Simulation summary

## SnSe₅ (C2/m)
r²SCAN results
remark: doubtful: it includes the strain energy of another functional's geometry
ΔEf: -0.1 eV per atom

## Pd4Au5 (Immm)
LDA results
remark: doubtful: it includes the strain energy of another functional's geometry
ΔEf: 0.0 eV per atom

## Ta₃Li₂N₅ (C2/m)
HSE results
remark: doubtful: it includes the strain energy of another functional's geometry
ΔEf: -1.2 eV per atom

## In₃AuBa (I4mm)
MACE-MPA-0 (machine-learned potential) results
ΔEf: -0.5 eV per atom

## Bi₃AsSe₂ (C2/c)
GGA-PBEsol results
ΔEf: -0.1 eV per atom

## BiSbSTe₂ (Cm)
PET-OMAD-S+D3(BJ) (machine-learned potential) results
ΔEf: -0.2 eV per atom

## Ni2V2O7 (C2/c)
HSE results
remark: not the ground state
ΔEf: -2.1 eV per atom

## Co₈NbTa₃ (Imm2)
GGA-PBEsol results
ΔEf: -0.2 eV per atom

## Pb₄MgS₄Se (Imm2)
revTPSS results
remark: doubtful: it includes the strain energy of another functional's geometry
ΔEf: -0.7 eV per atom

## Sn₂GaPtBa (I4mm)
LDA results
ΔEf: -0.7 eV per atom

## Ge₅Si (P2₁/m)
r²SCAN results
ΔEf: 0.0 eV per atom

## La5P4Sb (C2/m)
PET-OMAD-S (machine-learned potential) results
ΔEf: -1.3 eV per atom

## CdHg4SeS4 (P1)
r²SCAN results
ΔEf: -0.3 eV per atom

## Ti₄C₂O (C2/m)
r²SCAN results
ΔEf: -1.4 eV per atom

## BaAs₃ (P2₁/c)
GGA-PBEsol results
ΔEf: -0.6 eV per atom

## Ni5AlSe2 (I4/mmm)
HSE06+D3(BJ) results
remark: doubtful: it includes the strain energy of another functional's geometry
ΔEf: -0.4 eV per atom